First-principles data

r2SCAN+rVV10 run on freestanding (001)-oriented tetragonal HfO2 (P42/nmc) thin film with a thickness of 6 cation layers, indices based on a 3.6 × 3.6 × 5.2 Å unit cell, +3% in-plane biaxial strain, no adsorbates (remark: not checked against measurements; it may have no barrier to the lower form; only metastable) finished: spacing between cation layers 1 and 2 (counted from the surface, mean of both faces) = 2.742 Å, spacing between cation layers 2 and 3 (counted from the surface, mean of both faces) = 2.537 Å, spacing between cation layers 3 and 4 (counted from the surface, mean of both faces) = 2.586 Å
r2SCAN+rVV10 run on (0001) slab in vacuum with 6 cation layers cleaved from bulk wurtzite ZnO (space group P6_3mc), 4 H⁺ on the negative surface balanced by as many NH2⁻ on the positive surface, adsorbed in a 36 Å² (2×2) cell (remark: not checked against measurements) finished: spacing between cation layers 1 and 2 (counted from the polarization's positive face) = 2.477 Å, spacing between cation layers 2 and 3 (counted from the polarization's positive face) = 2.621 Å, spacing between cation layers 3 and 4 (counted from the polarization's positive face) = 2.608 Å, spacing between cation layers 4 and 5 (counted from the polarization's positive face) = 2.609 Å, spacing between cation layers 5 and 6 (counted from the polarization's positive face) = 2.602 Å